HfSnS2Se2 [P2/m] by SevenNet-0+D3(BJ) (machine-learned potential) => E_form -0.98 eV/atom
tetragonal Fe2PtPd [I4/mmm], neutral platinum vacancy (VPt), 32 atoms per supercell, pure elements as reference by TPSS (remark: doubtful: it includes the strain energy of another functional's geometry) => formation energy 2.66 eV
rhombohedral ordered Na0.5Li0.5Ta0.5Nb0.5O3 [R3] by RPBE (remark: doubtful: it includes the strain energy of another functional's geometry) => enthalpy of mixing ΔH_mix from the R3 end members Li2TaNbO6 and Na2TaNbO6 14.81 meV per atom
γ′-Fe3PdN by PBE => net magnetization 1.65 μ_B/atom
monoclinic AgInCl4 [C2/m], nanosheet, 1-layer-thick film by PBE+D3(BJ) => computed bandgap 2.04 eV
trigonal PtAu3Bi2Sn2 [P3m1] by PBE (remark: doubtful: the cell and its end members may not have kept one structure) => enthalpy of mixing ΔH_mix from the P-6m2 end members Pt2BiSn and Au2BiSn -1.533 meV per atom
monoclinic ordered Sc0.5In0.5N [Pm], neutral nitrogen self-interstitial (N_i), 24 atoms per supercell, pure elements as reference by r2SCAN => formation energy 3.48 eV
HfZrN2 [P-6m2], (11-20) surface, 4.7 Å film by PBEsol => mean nearest-neighbour (NN) spacing 2.100 Å, geometric slab thickness excluding atomic radii 3.034 Å, smallest interatomic separation 2.044 Å
Cu2ZnSnS4 [I-42m], neutral Zn vacancy, 32-atom cell, from the pure elements by PBE+D3 (remark: doubtful: it includes the strain energy of another functional's geometry) => formation energy 2.22 eV
monoclinic silicon carbide [C2], neutral silicon-on-carbon antisite defect (SiC) (site 3 of 3), periodic cell with 30 atoms by GFN1-xTB (tight binding) => density of states within about 0.4 eV of the Fermi energy 0.145 states/eV per atom
rock-salt NaCl [Fm-3m], S substituting for Cl, 1 in 16 by r2SCAN => substitution energy 3.77 eV
cubic silver oxide(1 1 1) slab, t_film = 10.9 Å by MACE-MPA-0+D3(BJ) (machine-learned potential) => surface energy per unit area 0.78 J/m^2
rhombohedral nickel monoaluminide(11-20) slab [R-3m], t_film = 6.8 Å by PBEsol => density of states within about 0.2 eV of the Fermi energy 0.670 states/eV per atom
trigonal ordered HfSe0.25S1.75 [P3m1] by PBE+D3(BJ) (remark: doubtful) => εs 32.0
rhombohedral Sb2Se2Te [R3m], nanosheet, 1-layer-thick film by LAK (remark: doubtful) => EA 4.39 eV
cubic ThFe2 [Fd-3m], hafnium dopant on a thorium site (HfTh), with 25% hafnium by r2SCAN => density of states within about 0.4 eV of the Fermi energy 1.050 states/eV per atom, spin polarization P close to the Fermi level -25.39 %, cell spin magnetic moment 15.04 μB, maximum local spin moment 2.504 μB
hexagonal TiNbAlC(11-20) slab [P63mc], t_film = 4.6 Å by r2SCAN (remark: doubtful: it includes the strain energy of another functional's geometry) => surface energy per unit area 2.62 J/m^2
WMoSeTe3 [P-3m1], S substituting for Te (site 2 of 3), 1 in 18 by SevenNet-l3i5 (machine-learned potential) (remark: doubtful: it includes the strain energy of another functional's geometry) => substitution energy -0.79 eV
rhombohedral zinc metasilicate [R32], neutral silicon vacancy (VSi), 40 atoms per supercell, pure elements as reference by PBEsol => formation energy 11.29 eV
alpha-molybdenum digermanide(1 0 0) slab, t_film = 9.5 Å by PBE => density of states within about 0.2 eV of the Fermi energy 0.566 states/eV per atom
monoclinic ordered SnS1.5Se0.5 [Cm], nanosheet, 1-layer-thick film by r2SCAN+D3(BJ) (remark: doubtful) => CBM effective mass 0.36 m_e
orthorhombic ZrAsP [Pmc21] by PBEsol => mean separation ⟨d⟩ between phosphorus and its 7 closest neighbors 2.732 Å
CoPdSi2 [P21], (100) surface, 4.6 Å film by PBEsol => mean nearest-neighbour (NN) spacing 2.326 Å, geometric slab thickness excluding atomic radii 2.938 Å, smallest interatomic separation 2.287 Å
TlPbPS4 [Pnma], As substituting for P, 1 in 4 by HSE06@PBE => computed HOMO-LUMO gap 2.223 eV